{"compound": "Mg2CdFeO4", "space_group": "P4/mmm", "system": "at 10 GPa", "method": "DFT-PBEsol", "net magnetic moment μ [μB per atom]": 0.37}
{"compound": "Cs2NaBiI6", "space_group": "Fm-3m, cubic", "system": "+0.75% biaxial strain parallel to (111)", "method": "PET-MAD-S 1.6 (machine-learned potential)", "cell volume per atom [A^3/atom]": 47.2}